{"compound": "AsClGaIn", "space_group": "P3m1, No. 156", "method": "rev-vdW-DF2", "formation energy [eV/atom]": -0.25}